{"compound": "orthorhombic GaTi3C", "space_group": "Cmcm", "method": "r2SCAN+rVV10", "work of adhesion to Ru(0001) by r2SCAN+rVV10 [J/m²]": 4.67, "wetting ratio with Ru(0001) by r2SCAN+rVV10": 0.72}